When a neutral Al-on-Ga antisite in Zr2Pd2Cu2GaAl (P-4m2) (32-atom cell, from the pure elements) is calculated with HSE06 (remark: doubtful: it includes the strain energy of another functional's geometry), the formation energy is -0.21 eV. We ran AM05 on N substituting for O (site 4 of 8) in CdZnGeO4 (Cm) (6.25% N) (remark: doubtful) and found that its theoretical widest gap near the Fermi level is 0.263 eV. When MgTiNi (P4/nmm) is calculated with PBEsol, the density of states within about 0.2 eV of the Fermi level is 0.827 states/eV per atom, the shear modulus (Hill average) is 42.82 GPa, the Young's modulus (Hill average) is 109.1 GPa, the elastic constant C11 is 142.8 GPa, the elastic constant C12 is 51.15 GPa and the elastic constant C13 is 62.65 GPa. We ran r2SCAN on neutral Sr_Ba in ordered Ba₀.₅Sr₀.₅Zn (P4/mmm) (calculated in a cell of 32 atoms) and found that its mean outward shift of the defect site's first shell of neighbours is -0.038 Å and its largest shift of a host atom is 0.057 Å.